We ran PBEsol on the (10-11) surface of Nb6Ni7 [R-3m] (8.2 Å film) and found that its surface energy σ is 2.8 J/m^2.
We ran r2SCAN+SOC on the (010) surface of Sc5HfN6 [C2/m] (14.2 Å film) (remark: doubtful: it includes the strain energy of another functional's geometry) and found that its surface energy σ is 2.9 J/m^2.
We ran HSEsol on the (101̄0) surface of Ti₂TaC₃ [P3̄m1] (10.7 Å film) (remark: doubtful: it includes the strain energy of another functional's geometry) and found that its surface energy σ is 4.2 J/m^2.
When the (110) surface of PbSn2S2Se [Cmc21] (5.7 Å film) is calculated with r²SCAN, the surface energy σ is 0.1 J/m^2.